Computed values

With LAK + Boltzmann transport with a constant mean free path, we obtain for Lu2Au (space group Pnma) (r2SCAN structure, axes b < a < c) (remark: the same calculation in r2SCAN missed its lab check; the mean Hall coefficient's sign depends on the scattering that is assumed) a weak-field ordinary Hall coefficient at 295 K with the magnetic field along the a axis of 8.23 ×10⁻¹⁰ m³/C, an ordinary RH (B ∥ b, B → 0, 295 K) of -20.1 ×10⁻¹⁰ m³/C, an ordinary Hall resistivity per unit field ρH/B at 295 K for weak B along c (negative for electron-like conduction) of 8.29 ×10⁻¹⁰ m³/C and an orientationally averaged weak-field ordinary Hall coefficient at 295 K of -1.20 ×10⁻¹⁰ m³/C.